Computed values

DD-r²SCANH run on tavorite-type lithium titanyl phosphate finished: minimum direct energy gap less the fundamental gap with the dielectric-dependent hybrid DD-r²SCANH = 0.00 eV
DD-r²SCANH with spin-orbit coupling run on Ba2LuIn3O8 in Pmc21 finished: minimum direct energy gap less the fundamental gap with the dielectric-dependent hybrid DD-r²SCANH = 0.06 eV
DD-r²SCANH with spin-orbit coupling run on SnRbI₂Cl in Pnma, #62 finished: minimum direct energy gap less the fundamental gap with the dielectric-dependent hybrid DD-r²SCANH = 0.00 eV
DD-r²SCANH with spin-orbit coupling run on Ag2Si2O5 in Pc finished: minimum direct energy gap less the fundamental gap with the dielectric-dependent hybrid DD-r²SCANH = 0.24 eV
DD-r²SCANH with spin-orbit coupling run on SnCl₄ (stannic chloride) in P2₁/c, #14 finished: minimum direct energy gap less the fundamental gap with the dielectric-dependent hybrid DD-r²SCANH = 0.00 eV
DD-r²SCANH run on CH₂O₂ in Pna2₁, #33 finished: minimum direct energy gap less the fundamental gap with the dielectric-dependent hybrid DD-r²SCANH = 0.13 eV
DD-r²SCANH with spin-orbit coupling run on TlPb2Cl2F5 in C2/m finished: minimum direct energy gap less the fundamental gap with the dielectric-dependent hybrid DD-r²SCANH = 0.39 eV
DD-r²SCANH with spin-orbit coupling run on TlPb2Cl7 in C2/m finished: minimum direct energy gap less the fundamental gap with the dielectric-dependent hybrid DD-r²SCANH = 0.12 eV
DD-r²SCANH with spin-orbit coupling run on PbUO₄ (lead uranate) in R3̄m, #166 finished: minimum direct energy gap less the fundamental gap with the dielectric-dependent hybrid DD-r²SCANH = 0.16 eV
DD-r²SCANH with spin-orbit coupling run on RbAlMo2O8 in C2/m finished: minimum direct energy gap less the fundamental gap with the dielectric-dependent hybrid DD-r²SCANH = 0.03 eV
DD-r²SCANH with spin-orbit coupling run on SnGeO₃ in R3̄, #148 finished: minimum direct energy gap less the fundamental gap with the dielectric-dependent hybrid DD-r²SCANH = 1.12 eV
DD-r²SCANH with spin-orbit coupling run on MoLiNaO₄ in Pnma, #62 finished: minimum direct energy gap less the fundamental gap with the dielectric-dependent hybrid DD-r²SCANH = 0.05 eV
DD-r²SCANH with spin-orbit coupling run on witherite (barium carbonate) in Pnma, #62 finished: minimum direct energy gap less the fundamental gap with the dielectric-dependent hybrid DD-r²SCANH = 0.00 eV
DD-r²SCANH run on K2TiF6 in P-3m1 finished: minimum direct energy gap less the fundamental gap with the dielectric-dependent hybrid DD-r²SCANH = 0.00 eV
DD-r²SCANH with spin-orbit coupling run on beta-hafnium nitride iodide finished: minimum direct energy gap less the fundamental gap with the dielectric-dependent hybrid DD-r²SCANH = 1.26 eV
DD-r²SCANH run on AlVO4 in P-1 finished: minimum direct energy gap less the fundamental gap with the dielectric-dependent hybrid DD-r²SCANH = 0.04 eV